When a surface Zr atom (bonded to 6 O, and to N of the adsorbate; 1.3 Å below the adsorbate-free surface's top heavy atom) beside intact adsorbed SiH2(NEt2)2 on bare monoclinic ZrO2(-111) (coverage 0.75 per nm²) is calculated with HSE06 ΔSCF on r²SCAN+rVV10 geometries (remark: its lab check passed, but had no case like this; its calibration, in a metal, may not carry over; less sure for a transition metal in a compound), the BE(Zr 3d5/2) relative to E_vac of the surface prior to adsorption (single-line experimental calibration) is 186.96 eV.